First-principles data

ordered Ga$_{0.75}$Al$_{0.25}$N(11-20) slab (space group R3m, no. 160), t$_{film}$ = 6.3 Å by r²SCAN -> electron affinity (EA) 3.7 eV
Fe$_3$Al$_5$ (space group P4/mmm, no. 123), neutral Al vacancy (site 3 of 3), 32-atom supercell, Al-rich conditions by r²SCAN (remark: doubtful) -> formation energy 2.2 eV